DFT (PBEsol) run on Ca3V2O8 (C2/m) finished: volume = 12.8 Å³ per atom